Calculated properties

HSE06+SOC predicts that holes in BiSc3S6 (P21/m) has a highest power factor over relaxation time (300 K) of 6.0 ×10¹⁰ W/(m K² s), a highest power factor over relaxation time (600 K) of 12 ×10¹⁰ W/(m K² s) and a highest power factor over relaxation time (900 K) of 19 ×10¹⁰ W/(m K² s).
r²SCAN+SOC predicts that mobile holes (h⁺) in Y2Cu2O2SeS (No. 99) has a highest power factor over relaxation time (300 K) of 14 ×10¹⁰ W/(m K² s), a highest power factor over relaxation time (600 K) of 30 ×10¹⁰ W/(m K² s) and a highest power factor over relaxation time (900 K) of 42 ×10¹⁰ W/(m K² s).
r²SCAN+SOC predicts that mobile holes (h⁺) in ordered SnSe0.5S0.5 (No. 31) (remark: The undoped crystal's own electrons and holes change the coefficient by 10 μV/K or more up to 10¹⁸ per cm³ at 900 K, and the second set's often at heavier doping and lower temperature too. Those values hang on the gap, and on giving electrons and holes the same relaxation time. r2SCAN usually makes a gap too narrow. HSE06 gives these bands a gap of 1.01 eV) has a highest power factor over relaxation time (300 K) of 9.3 ×10¹⁰ W/(m K² s), a highest power factor over relaxation time (600 K) of 19 ×10¹⁰ W/(m K² s) and a highest power factor over relaxation time (900 K) of 31 ×10¹⁰ W/(m K² s).
HSE06+SOC gives n-type carriers in KCuS (No. 62) a highest power factor over relaxation time (300 K) of 5.2 ×10¹⁰ W/(m K² s), a highest power factor over relaxation time (600 K) of 17 ×10¹⁰ W/(m K² s) and a highest power factor over relaxation time (900 K) of 33 ×10¹⁰ W/(m K² s).
r²SCAN+SOC gives n-type carriers in MgZrN2 (No. 166) a highest power factor over relaxation time (300 K) of 11 ×10¹⁰ W/(m K² s), a highest power factor over relaxation time (600 K) of 30 ×10¹⁰ W/(m K² s) and a highest power factor over relaxation time (900 K) of 53 ×10¹⁰ W/(m K² s).
r²SCAN+SOC predicts that holes in AgCuHgSiS4 (I-4) (remark: The undoped crystal's own electrons and holes change the coefficient by 10 μV/K or more up to 10¹⁸ per cm³ at 600 K and up to 10¹⁹ at 900 K, and the second set's often at heavier doping and lower temperature too. Those values, of which some even have their sign reversed, hang on the gap, and on giving electrons and holes the same relaxation time. r2SCAN usually makes a gap too narrow. HSE06 gives these bands a gap of 1.45 eV) has a highest power factor over relaxation time (300 K) of 28 ×10¹⁰ W/(m K² s), a highest power factor over relaxation time (600 K) of 53 ×10¹⁰ W/(m K² s) and a highest power factor over relaxation time (900 K) of 60 ×10¹⁰ W/(m K² s).
HSE06+SOC predicts that electrons in Ca4PdO6 (R-3c) has a highest power factor over relaxation time (300 K) of 17 ×10¹⁰ W/(m K² s), a highest power factor over relaxation time (600 K) of 33 ×10¹⁰ W/(m K² s) and a highest power factor over relaxation time (900 K) of 39 ×10¹⁰ W/(m K² s).
HSE06+SOC predicts that n-type carriers in TlBS2 (No. 166) has a highest power factor over relaxation time (300 K) of 8.8 ×10¹⁰ W/(m K² s), a highest power factor over relaxation time (600 K) of 14 ×10¹⁰ W/(m K² s) and a highest power factor over relaxation time (900 K) of 14 ×10¹⁰ W/(m K² s).
r²SCAN+SOC predicts that mobile holes (h⁺) in CaZnAsF (No. 129) has a highest power factor over relaxation time (300 K) of 31 ×10¹⁰ W/(m K² s), a highest power factor over relaxation time (600 K) of 67 ×10¹⁰ W/(m K² s) and a highest power factor over relaxation time (900 K) of 97 ×10¹⁰ W/(m K² s).
r²SCAN+SOC predicts that mobile holes (h⁺) in YGaTe3 (No. 40) (remark: The undoped crystal's own electrons and holes change the coefficient by 10 μV/K or more up to 10¹⁸ per cm³ at 600 K and up to 10¹⁹ at 900 K, and the second set's often at heavier doping and lower temperature too. Those values hang on the gap, and on giving electrons and holes the same relaxation time. r2SCAN usually makes a gap too narrow. HSE06 gives these bands a gap of 0.84 eV) has a highest power factor over relaxation time (300 K) of 3.7 ×10¹⁰ W/(m K² s), a highest power factor over relaxation time (600 K) of 8.3 ×10¹⁰ W/(m K² s) and a highest power factor over relaxation time (900 K) of 13 ×10¹⁰ W/(m K² s).
HSE06+SOC gives n-type carriers in BiTeSe (No. 12) a highest power factor over relaxation time (with a coefficient of at least 100 microvolt per K, 300 K) of 4.8 ×10¹⁰ W/(m K² s).
HSE06+SOC predicts that mobile holes (h⁺) in BaTiGeO5 (No. 15) has a highest power factor over relaxation time (300 K) of 22 ×10¹⁰ W/(m K² s), a highest power factor over relaxation time (600 K) of 26 ×10¹⁰ W/(m K² s) and a highest power factor over relaxation time (900 K) of 26 ×10¹⁰ W/(m K² s).
HSE06+SOC gives holes in CaTiN2 (Pmmn) a highest power factor over relaxation time (with a coefficient of at least 100 microvolt per K, 300 K) of 5.1 ×10¹⁰ W/(m K² s) and a highest power factor over relaxation time (with a coefficient of at least 100 microvolt per K, 600 K) of 28 ×10¹⁰ W/(m K² s).
r²SCAN+SOC predicts that n-type carriers in Ba2NdBiO6 (No. 12) has a highest power factor over relaxation time (with a coefficient of at least 100 microvolt per K, 300 K) of 3.3 ×10¹⁰ W/(m K² s) and a highest power factor over relaxation time (with a coefficient of at least 100 microvolt per K, 600 K) of 20 ×10¹⁰ W/(m K² s).
HSE06+SOC gives electrons in TlAlMo2O8 (P-3m1) a highest power factor over relaxation time (300 K) of 21 ×10¹⁰ W/(m K² s), a highest power factor over relaxation time (600 K) of 29 ×10¹⁰ W/(m K² s) and a highest power factor over relaxation time (900 K) of 27 ×10¹⁰ W/(m K² s).
HSE06+SOC predicts that mobile holes (h⁺) in AgNb(PO4)2 (No. 12) (remark: The holes are so heavy that they may hop rather than move in bands, which the calculation assumes) has a highest power factor over relaxation time (300 K) of 10 ×10¹⁰ W/(m K² s), a highest power factor over relaxation time (600 K) of 9.1 ×10¹⁰ W/(m K² s) and a highest power factor over relaxation time (900 K) of 7.2 ×10¹⁰ W/(m K² s).